tetragonal RuRh$_2$Pt (space group I$\bar{4}$m2), (100) surface plane, 7.6 Å slab | r2SCAN meta-GGA | average distance from each atom to its closest neighbor: 2.613 Å | film thickness (nucleus to nucleus): 5.675 Å | min. internuclear distance: 2.579 Å